DFT results

crystal & space group & system & theory & ΔE_sub [eV] \\
\hline
SnHfS2Te2 & P3m1, trigonal & Bi_{Sn} defect, under -0.5% of biaxial strain in the (0001) plane, 1 in 4 & PBE+D3(BJ) & 0.4 \\